First-principles data

Crystal	Space group	System	Functional	Remark	Conduction band minimum below the vacuum level [eV]
Janus SnSSe	P3m1	sheet, 3 layers	PBEsol+D3	doubtful	5.0